Simulation summary

With Tersoff (force field), we obtain for ordered Ge0.125Si0.875 (space group Amm2) (under biaxial strain of -1% in the (100) plane) a strain energy of 2.538 meV per atom and an average in-plane stress (tensile positive) of -2.026 GPa.